DFT results

Formula, System, Theory, Remark, Energy change on moving the solute from a substitutional site in bulk Al2O3 to the segregation site [eV]
Y substituting for Al at the (10-14) twin boundary in corundum Al2O3, "substituting for Al 2.7 Å from the boundary plane, charge 0, one solute atom per 0.67 nm²", DFT (r2SCAN), not checked against measurements, -0.43